First-principles data

r2SCAN on HSE06 geometries gives Zn on Sn's site in rutile SnO2 [P42/mnm] (charge -1, spin 1/2, about Cs symmetry, nucleus: Sn with 6 O at 2.06 to 2.07 Å, 3.72 Å from the atom with the most spin) (remark: the isotropic part lacks core polarization) an a_iso(¹¹⁹Sn) of 15.1 MHz and an anisotropic ¹¹⁹Sn hyperfine coupling constant b (A∥ = a + 2b) of -0.41 MHz.